First-principles data

Formula  Symmetry  Functional  Calculated minimum vertical band gap [eV]
tetragonal K₃Ta₂NbO₉  #123  r²SCAN  2.659